crystal	theory	remark	result
gas-phase formation of Ni(CH2CHCH2)(C2H5) and Zn(CH2CHCH2)(C2H5) from Ni(CH2CHCH2)2 and Zn(C2H5)2 via ligand exchange	r²SCAN-D4//ωB97X-D3(BJ)	not checked against measurements	enthalpy change from reactants to products at 298 K 94.2 kJ/mol
the gas-phase reaction SnCl3(NHEt) → SnHCl3 + HN=CHMe	CCSD(T)//PBE0-D3(BJ)	not checked against measurements	reaction enthalpy change, ΔH_rxn (298 K) 96.2 kJ/mol